First-principles data

Fddd TiSi2 (010) deposited on R-3m YOF (0001) | r²SCAN+rVV10 | minimum interfacial distance: 2.01 Å | interface dipole: 1.52 eV
P6/mmm LaGa2 (0001) deposited on P-3m1 HfS2 (0001) | r²SCAN+rVV10 | minimum interfacial distance: 2.71 Å | interface dipole: -1.84 eV
Pm-3m ScPd3 (111) deposited on P-3m1 Ge2Sb2Te5 (0001) | r²SCAN+rVV10 | minimum interfacial distance: 2.56 Å | interface dipole: 0.25 eV
Fm-3m PrH2(111) on P21/c LaVO4(010) | r²SCAN+rVV10 | minimum interfacial distance: 2.31 Å | interface dipole: -0.80 eV
Pm-3m SmRh (100) deposited on I4/mmm CsAuCl3 (001) | r²SCAN+rVV10 | minimum interfacial distance: 2.54 Å | interface dipole: -0.11 eV
Fm-3m NiSi2 (111) deposited on P-3m1 Nd2O3 (0001) | r²SCAN+rVV10 | minimum interfacial distance: 1.78 Å | interface dipole: 2.90 eV
I4/mmm TiAl3 (112) deposited on Cmcm InPO4 (011) | r²SCAN+rVV10 | minimum interfacial distance: 1.84 Å | interface dipole: -1.94 eV
I4_1/amd YSi2 (103) deposited on Cm ScAl3N4 (010) [wurtzite (11-20)] | r²SCAN+rVV10 | minimum interfacial distance: 1.79 Å | interface dipole: 1.57 eV
Pm-3m CoAl (110) deposited on P6_3/m AcBr3 (10-11) | r²SCAN+rVV10 | minimum interfacial distance: 2.41 Å | interface dipole: 0.10 eV
Pm-3m SrTiO3 (100) deposited on P-43m Cu3NbS4 (100) | r²SCAN+rVV10 | minimum interfacial distance: 1.82 Å
P6_3/mmc MnBi (10-10) deposited on Fd-3m Mg2GeO4 (110) | r²SCAN+rVV10 | minimum interfacial distance: 1.94 Å | interface dipole: 0.37 eV
I4/mcm Ta2Si(101) on P-3m1 Sm2O2Se(01-11) | r²SCAN+rVV10 | minimum interfacial distance: 2.00 Å | interface dipole: 0.69 eV